formula; symmetry; system; functional; result
SnNi3; I4/mmm, no. 139; -3% biaxial strain in the (110) plane, other dimensions held; DFT (r2SCAN); "mean nearest-neighbor separation 2.527 Å; smallest first-neighbour distance of tin 2.527 Å; maximum first-shell Sn–neighbour separation r_max 2.668 Å"
Sc3Ir2In3; P-62m; on the lattice of Ti3Ir2In3; DFT (r2SCAN); "mean nearest-neighbor separation 2.756 Å; mean distance d_avg of the 12 nearest atoms from the Sc site 2.913 Å"
Zn5CdTe6; P3m1, no. 156; on the lattice of MgZn5Te6; DFT (r2SCAN); "mean nearest-neighbor separation 2.652 Å; mean distance d_avg of the 4 nearest atoms from the Cd site 2.781 Å"
GaN; -; +3% biaxial strain in the (11-20) plane, other dimensions held; DFT (r2SCAN); "mean nearest-neighbor separation 1.976 Å; smallest first-neighbour distance of gallium 1.976 Å; maximum first-shell Ga–neighbour separation r_max 2.003 Å"
Pt2ScSi2; I4/mmm, no. 139; on the lattice of ScNi2Si2; DFT (r2SCAN); "mean nearest-neighbor separation 2.334 Å; mean distance d_avg of the 4 nearest atoms from the Pt site 2.325 Å"
AlGa4P3As2; R3m, no. 160; +3% biaxial strain in the (10-10) plane, other dimensions held; DFT (r2SCAN); "mean nearest-neighbor separation 2.421 Å; smallest first-neighbour distance of gallium 2.410 Å; maximum first-shell Ga–neighbour separation r_max 2.517 Å"
InNb4SiC2; P-6m2, no. 187; on the lattice of Nb4InGaC2; DFT (r2SCAN); "mean nearest-neighbor separation 2.377 Å; mean distance d_avg of the 12 nearest atoms from the Si site 2.934 Å"
GaLa2Si2Ge; P-6m2, no. 187; on the lattice of La2GaAl2Ge; DFT (r2SCAN); "mean nearest-neighbor separation 2.763 Å; mean distance d_avg of the 3 nearest atoms from the Si site 2.494 Å"